{"formula": "orthorhombic Al₂BaSe₂Te₂", "sg": "No. 66", "case": "+2% uniaxial strain along [100]", "xc": "r2SCAN+D4+SOC", "energy relative to the unstrained cell [meV/atom]": 2.649, "uniaxial stress, positive in tension [GPa]": 1.316}
{"formula": "Sb4BNAs4", "sg": "I-4", "xc": "r²SCAN", "volume [Å³ per atom]": 22.6}
{"formula": "VMoN", "sg": "Imma", "xc": "PBEsol+DMFT", "calculated band gap [eV]": 0.00}
{"formula": "monoclinic silver chromium indium oxide (Ag₂CrInO₄)", "sg": "No. 12", "xc": "DFT-LDA", "remark": "not the ground state; doubtful: it includes the strain energy of another functional's geometry", "energy of formation [eV per atom]": -1.37}
{"formula": "Heusler Co₂MnGe", "case": "-3% biaxial strain in the (001) plane", "xc": "r2SCAN+rVV10", "density of states within about 0.2 eV of the Fermi level [states/eV per atom]": 0.304, "mean Fermi velocity [10⁵ m/s]": 5.451, "spin polarisation near the Fermi level [%]": 85.05, "largest spin moment on one atom [μB]": 3.182, "energy relative to the unstrained cell [meV/atom]": 19.87, "mean in-plane stress, positive in tension [GPa]": -9.235, "experimental value": "unstrained Co2MnGe (Fm-3m): ordered moment = 3.61 μB (for Mn, spin moment, neutron scattering)"}
{"formula": "AgZn2GaSe4", "sg": "I-42m", "case": "+1.2% uniaxial strain along [110]", "xc": "r²SCAN", "lowest optical phonon at the zone centre (negative if imaginary) [cm⁻¹]": 45.99}
{"formula": "double perovskite Sr2AlTaO6", "sg": "Fm-3m", "case": "+2.4% uniaxial strain along [001], other dimensions held", "xc": "r²SCAN", "energy relative to the unstrained cell [meV/atom]": 6.257, "uniaxial stress, positive in tension [GPa]": 6.740}
{"formula": "orthorhombic intermetallic V₅Ru", "sg": "No. 65", "case": "+1.5% biaxial strain in the (100) plane, other dimensions held", "xc": "HISS+SOC", "density of states within about 0.2 eV of the Fermi level [states/eV per atom]": 0.597, "energy relative to the unstrained cell [meV/atom]": 9.791, "mean in-plane stress, positive in tension [GPa]": 7.808}